formula  case  method  remark  d$_{TS}$(Hf–I) of the bond cleaved in the reaction [Å]  lower bound on the imaginary frequency along the reaction coordinate at the transition state [1/cm]  zero-point energy correction to the transition-state energy relative to the separated reactants [eV]
clean Ru(0001)  reaction HfI4 → HfI3* + I*, simulation cell cross-section 1.01 nm²  r²SCAN+rVV10  other bonds change too  3.47  42  0.00